DFT results

1. NpNCl [R-3m]: r2SCAN+rVV10 cohesive energy E<sub>c</sub> 5.69 eV atom⁻¹, mass density 8.02 g/cc
2. Pu<sub>2</sub>N<sub>2</sub>Se [P-3m1]: DFT-r2SCAN cohesive energy E<sub>c</sub> 5.42 eV atom⁻¹, mass density 11.09 g/cc
3. Ba<sub>2</sub>Ca<sub>3</sub>Mg<sub>2</sub> intermetallic [Cmmm]: DFT-r2SCAN cohesive energy E<sub>c</sub> 1.98 eV atom⁻¹, DOS(E<sub>F</sub>) 0.98 per eV per atom, bare electronic specific heat coefficient γ 16.24 mJ/(mol K²), mass density 2.46 g/cc
4. lithium magnesium protactinium sulfide (Li<sub>2</sub>MgPaS<sub>4</sub>) [I-4m2]: DFT-r2SCAN cohesive energy E<sub>c</sub> 4.58 eV atom⁻¹, mass density 4.16 g/cc